Calculated properties

We ran rev-vdW-DF2 on Ti(N(CH3)2)2Cl2 adsorbed on Si/Ti-terminated C54-TiSi2(131) (axes a < b < c) and found that its longest Ti-N bond length within the adsorbate is 2.11 Å, its longest C-N bond length within the adsorbate is 1.48 Å and its longest Ti-Cl bond length within the adsorbate is 2.46 Å.